HSE06 gives Sr2SbAs3O12 in P63/mcm, No. 193 a calculated energy band gap of 5.2 eV.

an optimally tuned hybrid with spin-orbit coupling gives LiMg2InTe4 in I-42m, No. 121 a calculated energy band gap of 3.1 eV.

r²SCAN predicts that Ni5IrTe4 in Pm has a calculated energy band gap of 0.0 eV.

HSE06 gives Pa3Co3Sb4 in I-43d, No. 220 a calculated energy band gap of 1.1 eV.

r²SCAN predicts that K12BiNb3O16 in R3m, No. 160 has a calculated energy band gap of 2.4 eV.

r2SCANh predicts that In2GeS4 in C2/m, No. 12 has a calculated energy band gap of 1.2 eV.

B3LYP predicts that Rh15B16IO48 in P-1, No. 2 has a calculated energy band gap of 2.2 eV.

HSE06 predicts that Mg2Al2S5 in P-3m1, No. 164 has a calculated energy band gap of 2.9 eV.

GGA-PBEsol gives TlCuIn2S4 in I-42m, No. 121 a calculated energy band gap of 0.1 eV.

r2SCAN+rVV10 predicts that Na2ZrSn2O7 in P-1, No. 2 has a calculated energy band gap of 3.5 eV.

HSE06+D3 predicts that Cs4Mg3As2S2 in P2, No. 3 has a calculated energy band gap of 1.9 eV.

HSE06 gives CaSc8In22TcS48 in R3, No. 146 a calculated energy band gap of 2.0 eV.

r2SCAN+rVV10 predicts that CsHf8Nb8Si16Sb9Te7 in P4mm has a calculated energy band gap of 0.0 eV.

HSE06+D3 predicts that Hg3(BF4)2ClF3 in R-3, No. 148 has a calculated energy band gap of 3.9 eV.

r²SCAN gives ZnGa11N12 in P31m a calculated energy band gap of 0.0 eV.

r2SCAN+rVV10 gives KNa7Pt8As8S16 in P1, No. 1 a calculated energy band gap of 1.9 eV.